Computed values

C on Si's site near the interface of nitrided SiO2 on the polar faces of 4H-SiC, 5.8 Å into the 4H-SiC from interface 1, the Si face, (0001), of 4H-SiC against nitrided SiO2, at a site bonded to 4 C / HSE06 (remark: one site in one model; one charge is only metastable; this method missed its lab check) / +1/0 trap level above the valence band edge of amorphous SiO₂ 2.39 eV / EC − Et (+1/0, a-SiO₂) 5.09 eV / 0/-1 trap level above the valence band edge of 4H-SiC 3.48 eV / 0/-1 transition level below the CBM of 4H-SiC -0.35 eV / 0/-1 trap level above the valence band edge of amorphous SiO₂ 5.97 eV / EC − Et (0/-1, a-SiO₂) 1.50 eV
near-interface O vacancy in SiO₂/Si(110), 2-coordinated site (all Si) in amorphous SiO₂, 0.6 Å away from interface 2 / HSE06 (remark: one site in one model; one charge is only metastable; not converged with the cell's size; this method missed its lab check) / +2/0 trap level above the valence band edge of amorphous SiO₂ 2.31 eV / EC − Et (+2/0, a-SiO₂) 5.16 eV
an O vacancy near the interface of amorphous SiO2 on amorphous InGaZnO4 (model 2), 1.8 Å into the amorphous SiO2 from interface 2, at a site bonded to 1 In + 1 Si / HSE06 (remark: one site in one model; one charge is only metastable; not converged with the cell's size; this method missed its lab check) / +2/0 trap level above the valence band edge of amorphous SiO₂ 3.62 eV / EC − Et (+2/0, a-SiO₂) 3.85 eV
a regular Hf atom (as a self-trapping site) near the interface of amorphous HfO2 on amorphous SiO2, 1.7 Å into the amorphous HfO2 from interface 1, at a site bonded to 6 O / HSE06 (remark: one site in one model; the glass itself may hold the carrier; this method missed its lab check) / -1/-2 trap level above the valence band edge of amorphous SiO₂ 6.30 eV / EC − Et (-1/-2, a-SiO₂) 1.17 eV
N vacancy near the SiO₂/Si₃N₄ interface, 3-coordinated site (all Si) in amorphous Si₃N₄, 1.8 Å away from interface 1 / HSE06 (remark: one site in one model; a metastable level; the defect moves or rebonds away from this site; this method missed its lab check) / 0/-1 trap level above the valence band edge of amorphous SiO₂ 4.76 eV / EC − Et (0/-1, a-SiO₂) 2.72 eV